Computed values

Compound  Space group  System  Theory  Remark  Result
orthorhombic TiZrCr  Imma  -  HSEsol  -  DOS near E<sub>F</sub> (about ±0.2 eV) 0.917 states/eV per atom
orthorhombic ordered NaIn<sub>0.5</sub>Ga<sub>0.5</sub>S<sub>2</sub>  Amm2  -  DFT-r2SCAN  -  heat of formation -1.1 eV/atom
hexagonal Zr<sub>3</sub>C  P6<sub>3</sub>22  -  DFT-PBEsol  without LO-TO splitting  top zone-centre optical mode 534 1/cm
trigonal Nb<sub>3</sub>Si<sub>5</sub>C<sub>8</sub>  P3m1  +2.4% uniaxial strain along [1-100]  SevenNet-0 (machine-learned potential)  -  mean atomic volume 12 Å3/atom